- SrPd5 (P6/mmm), r2SCAN structure: PBEsol areal ballistic conductance for transport normal to the (0001) plane 0.854 ×10¹⁵ S/m², areal ballistic conductance for transport normal to the (10-10) plane 0.601 ×10¹⁵ S/m², areal ballistic conductance for transport normal to the (11-20) plane 0.611 ×10¹⁵ S/m², areal ballistic conductance for transport normal to the (10-11) plane 0.826 ×10¹⁵ S/m²
- non-crystalline In–Ga–Zn oxide with [In]:[Ga]:[Zn] = 2:1:2, In atom (bonded to 6 O; 2.46 Å from the defect) at interstitial H (charge +1; as a hydroxyl; nearest metals Ga at 2.3 Å, Zn at 2.5 Å, In at 2.5 Å, Ga at 2.6 Å and Zn at 2.9 Å): r2SCAN (remark: such values missed their lab check, which had only other elements; a learned potential made the glass) ¹¹⁵In quadrupolar coupling constant C_Q -151 MHz, η (EFG) 0.64
- the reaction SiH3CH3* → SiH2CH3* + H* on Si-terminated MnP-type RhSi(011) (axes b < a < c): RPBE//rev-vdW-DF2 E_TS relative to the gas-phase reactant 0.20 eV
- RuCl(CO)* → Ru(CO)* + Cl* on the Al-terminated RuAl(100) surface: optB88-vdW//rev-vdW-DF2 (remark: this method puts whole depositions too far uphill) ΔE_r (each adsorbed species calculated separately) -0.19 eV
- gas-phase dissociative ionization e⁻ + Si(OH)(OtBu) → Si(OtBu)⁺ + OH + 2 e⁻: ωB97M-V//ωB97X-D3(BJ) (remark: not checked against measurements) reaction threshold energy from thermochemistry at 0 K 11.05 eV
- amorphous InGaZnO4, In atom (bonded to 5 O at 2.11 to 2.28 Å), defect-free, quenched sample 8: r²SCAN with semicore states (remark: such values missed their lab check, which had only other elements; a learned potential made the glass) ¹¹⁵In quadrupolar coupling constant C_Q 262 MHz
- gas-phase reaction SnBr4 + HF → SnFBr3 + HBr: r²SCAN-D4//PBE0-D3(BJ) (remark: not checked against measurements; the barrier from the reactants' complex may be much higher) one-step barrier height in enthalpy at 298 K with respect to the free reactants 53.7 kJ/mol
- diamond-cubic Ge (Fd-3m), Nb_Ge defect: r²SCAN with HSE06 band edges (remark: an unsure finite-size correction; a charge may not be stable; this method missed its lab check on levels) zero-phonon energy for hole capture at a centre of charge -1 0.50 eV
- amorphous In-Zn mixed oxide with a molar In-to-Zn ratio of 5:1, O atom (bonded to 3 In at 2.08 to 2.11 Å), sample 2, generated by quenching, no defect introduced: r²SCAN with semicore states (remark: such values missed their lab check; a learned potential made the glass) ¹⁷O quadrupolar coupling constant C_Q 4.60 MHz
- Al(Me-amd)(CH3CH(CH2)CH3)2 on the mixed Al/Sc termination of Al3Sc(111), Me-amd: N,N'-dimethylacetamidinate: detailed balance with unit sticking on rev-vdW-DF2 (remark: this method missed its lab check on binding energies) log10(k_des/s⁻¹) at 200 °C 4.9, log10(k_des/s⁻¹) at 300 °C 7.7, log10(k_des/s⁻¹) at 400 °C 9.6
- Si4O5N2 layer on Si(001), Si dangling bond (backed by three Si, a model of the Pb1 centre) near the interface, 1.0 Å into the Si from interface 2, total charge 0, reaction: Si• + H2O → Si-OH + H: RPBE (remark: one path at one site in one model; the bonds that change differ from those named; the released atom ends up bonded, not free; not checked against measurements) apparent activation energy relative to the separated neutral dangling bond and gas-phase H2O 1.68 eV, E_FS relative to neutral DB + H2O(g) 1.29 eV
- free-standing rs-MgO(110) (bulk space group Fm-3m, thickness of 10 cation layers), (2×2) surface cell of 50 Å², 5 H2O adsorbed per side: r²SCAN+rVV10 (remark: not checked against measurements) average bond distance in metal layer 1 counting inward from the surface (mean of top and bottom) 2.063 Å, average bond distance in metal layer 2 counting inward from the surface (mean of top and bottom) 2.066 Å, average bond distance in metal layer 3 counting inward from the surface (mean of top and bottom) 2.092 Å, average bond distance in metal layer 4 counting inward from the surface (mean of top and bottom) 2.094 Å, average bond distance in metal layer 5 counting inward from the surface (mean of top and bottom) 2.094 Å
- an O vacancy in amorphous In-Ga-Zn oxide (In:Ga:Zn = 2:1:3), 162-atom sample no. 6: HSE06 (relaxed in HSE06) + transition-state theory with r²SCAN prefactors (remark: a learned potential made the glass; not checked against measurements) log10 of the defect diffusion coefficient in cm²/s for charge state +2 at 100 °C -18.9, log10 of the defect diffusion coefficient in cm²/s for charge state +2 at 200 °C -15.2, log10 of the defect diffusion coefficient in cm²/s for charge state +2 at 300 °C -12.8, log10 of the defect diffusion coefficient in cm²/s for charge state +2 at 400 °C -11.2
- hexagonal La2O3 (P-3m1), Si on La's site next to a vacancy of La, charge -2, atom: Si with 4 O at 1.64 to 1.67 Å, part of the defect: HSE06 ΔSCF on r²SCAN geometries (remark: such values missed their lab check; the frozen core may make Si's shifts 10 to 20% too large) Si 2p core-level binding energy shift relative to substitutional Si on the La site in charge state +1 -0.52 eV
- an isolated pair of neutral B and Tl atoms, lowest electronic state found, relative to the separate atoms: scalar-relativistic PBE0 (remark: not checked against measurements) pair interaction energy at an interatomic distance of 0.2 Å 6431.9 eV, pair interaction energy at an interatomic distance of 0.25 Å 3988.7 eV, pair interaction energy at an interatomic distance of 0.3 Å 2629.7 eV, pair interaction energy at an interatomic distance of 0.35 Å 1789.4 eV, pair interaction energy at an interatomic distance of 0.4 Å 1254.7 eV, pair interaction energy at an interatomic distance of 0.45 Å 907.5 eV
- the reaction 2 Ni(dmap)2(g) + 2 SiCl4(g) → Ni2Si(s) + 2 CH3N(CH3)CH2C(CH3)O(g) + 2 CH3NCH2(g) + SiCl2(g) + 3 C2H2(g) + 6 HCl(g) + 2 H2O(g), dmap: 1-dimethylamino-2-propoxide: optB88-vdW//rev-vdW-DF2 (remark: this method missed its lab check, putting depositions too far uphill) reaction energy (electronic) 15.63 eV, free energy change of the reaction at 200 °C, 1 bar of each gas 4.29 eV, free energy change of the reaction at 300 °C, 1 bar of each gas 2.22 eV, free energy change of the reaction at 400 °C, 1 bar of each gas 0.15 eV
- Hf in place of Ga at the 180° domain wall on (21-30) in wurtzite GaN, an IDB* with a kink every 2½ cells, whose step moves those kinks, charge +1, one defect per 87 Å² of wall: r²SCAN+rVV10 minimum bond length at Hf in the minimum-energy configuration at the domain wall 2.01 Å, q_Bader(Hf) at the most stable domain-wall site 2.35 e, shortest bond length of Hf in the energetically favored domain 2.03 Å, net Bader charge of Hf in the lower-energy domain 2.35 e
- amorphous In-Ga mixed oxide with a molar In-to-Ga ratio of 1:1, Ga atom (bonded to 5 O; 3.68 Å from the defect) at interstitial H (charge -1; as a hydroxyl; nearest metals Ga at 2.5 Å, In at 2.6 Å, Ga at 2.8 Å, In at 3.2 Å and In at 3.3 Å): r2SCAN (remark: not checked against measurements; a learned potential made the glass; metals trap two of the electrons, and in HSE06 such forms are almost never as stable as charge +1; without the cell's charged background, about 0.2 eV higher per unit of positive charge; with the core hole its sign may differ) initial-state chemical shift of the Ga 1s binding energy from its mean in the defect-free film 0.32 eV, change in the atom's initial-state Ga 1s binding energy on introducing the defect -0.08 eV
- bare Mo(110) surface, O atom (in C10H14CuO4; bonded to C, and to Mo of the surface) of the adsorbed product of the step Cu(acac)2 → Cu(acac)* + acac*, coverage = 0.89/nm2: r²SCAN ΔSCF on r²SCAN+rVV10 geometries (remark: its lab check passed, but had no case like this; the product may have lower forms) O 1s core-level binding energy relative to E_F (calibrated against one experimental peak) 530.81 eV
- interstitial hydrogen in amorphous indium gallium oxide (In:Ga = 1:5), structure 7, 180 atoms per cell: r2SCAN (remark: a learned potential made the glass; not checked against measurements; the RPA puts such levels lower in energy) energy below the CB edge at which the formation energies of the most stable +1 site and the most stable -1 site cross (hydride only for charge -1) -0.64 eV, +1/-1 transition level depth below the conduction band edge, from the global-minimum site of each charge state -0.55 eV
- model native oxide of W: a-WO3, 4.1 OH nm⁻², reaction O-H* + MoO2Br2 → O-MoO2Br* + HBr, 1.46 nm² periodic slab model: r²SCAN+rVV10 (remark: one patch of a glass that a learned potential made) d_TS(H–Br) of the bond formed in the reaction 1.55 Å, d_TS(Mo–O) of the bond formed in the reaction 2.09 Å, O–H separation at the saddle point for the bond that breaks 1.41 Å, Mo–Br separation at the saddle point for the bond that breaks 2.98 Å, minimum possible magnitude of the transition state's imaginary frequency 358 cm⁻¹, zero-point vibrational energy (ZPVE) correction to the transition-state energy vs separated reactants -0.12 eV
- halite-structured Al0.67Sc0.33N with a cation-site Ca occupancy of 2.08% and an anion-site O occupancy of 2.08%, fully relaxed, single Al31Sc16CaN47O SQS: r²SCAN+rVV10 average Bader charge of Al 2.52 e, average Bader charge of Sc 1.90 e, average Bader charge of Ca 1.39 e, average Bader charge of N -2.30 e, average Bader charge of O -1.60 e
- the gas-phase dissociative electron attachment e⁻ + IF5 → IF4⁻ + F: B2GP-PLYP-D3(BJ)//ωB97X-D3(BJ) (remark: not checked against measurements) reaction threshold energy from thermochemistry at 0 K -1.15 eV
- removal of CO from gaseous Mo(CO)2(PF3) to leave Mo(CO)(PF3): B2GP-PLYP-D3(BJ)//ωB97X-D3(BJ) (remark: not checked against measurements; a ground state's spin is unsure) bond dissociation energy at 0 K 2.89 eV
- amorphous In-Ga-Zn oxide (In:Ga:Zn = 1:3:6), Zn atom (bonded to 4 O; 3.34 Å from the defect) at an O vacancy (charge 0; the missing O was bonded to 2 In, 1 Ga and 1 Zn; nearest metals Zn at 1.8 Å, In at 1.8 Å, Ga at 2.3 Å, In at 2.6 Å and Zn at 3.3 Å): r2SCAN (remark: not checked against measurements; a learned potential made the glass; it may ionize in a larger cell; with the core hole its sign may differ) initial-state chemical shift of the Zn 1s binding energy from its mean in the defect-free film 0.06 eV, change in the atom's initial-state Zn 1s binding energy on introducing the defect 0.12 eV
- P substituting for Al at the (211) twin boundary in θ-CuAl2, solute coverage of 1.36 nm⁻²: PBEsol (remark: not checked against measurements; may include another fault beside the boundary) E_seg at the most stable site vs. the same site type in bulk CuAl2 (negative if bound) -0.30 eV
- gas-phase reaction WCl4(OH)2 → WCl4(OH) + OH: r²SCAN-D4//PBE0-D3(BJ) (remark: not checked against measurements) BDE_298 311.6 kJ/mol
- WSi2 (I4/mmm), free-standing 0.68 nm thick (110) film, 3 atomic layers, with 5.6 Cl atoms/nm² adsorbed in an ordered layer on the top face: PBEsol on rescaled r²SCAN geometries (remark: this method missed its lab check on elements' work functions) mean work function φ (upper and lower surfaces) 5.11 eV
- Si3N4, silicon recoil atom, beta-Si3N4 lattice, 182-atom simulation box at 0 K, single 74 eV recoil event from a site 4-fold coordinated by N, roughly 3° off [-1010], 55° off head-on with a bonded neighbor, N atom 3.2 Å along and 0.9 Å off the launch line: RPBE on r²SCAN geometries (remark: not checked against measurements) maximum potential energy along the trajectory relative to the perfect crystal 52.00 eV
- clean (-111) face of ZrO2 in the monoclinic phase, O atom (bonded to H and C, and to Zr of the surface; donating an H bond to O) of intact adsorbed iPrOH, coverage = 0.75/nm2: r²SCAN on r²SCAN+rVV10 geometries net Bader charge of the oxygen atom in the ground state -1.28 e, Bader charge of O with the core hole (hole charge included) -0.77 e, increase in the adsorbate's Bader electron population with the core hole (an overestimate of the charge transfer) 0.21
- F at the coincidence interface of Mo(110) with Ti-terminated TiN(111), most stable site, one solute atom per 0.98 nm², matched at 14:13 surface cells, rotated by 0.8°, TiN strained by 0.2% and -2.7%: r2SCAN (remark: an idealized interface, with no sites tried inside the TiN) solute-to-nearest-Ti distance for the F solute 2.02 Å, solute-to-nearest-Mo distance for the F solute 2.19 Å, solute-to-nearest-N distance for the F solute 2.64 Å, q_Bader of the F solute -0.85 e, Hirshfeld magnetic moment of the F solute 0.00 μB, F solute Voronoi volume 10.3 Å^3
- splitting of adsorbed SiBrI3 into adsorbed SiI3 and one bromine adatom on the silicon-terminated (210) face of TiSi (axis lengths b < c < a): r²SCAN+rVV10//rev-vdW-DF2 (remark: the same calculation in rev-vdW-DF2 missed its lab check; it probably has a faster way to split; no saddle was found on the path) highest energy on the proposed pathway, relative to the vapour-phase reactant -1.99 eV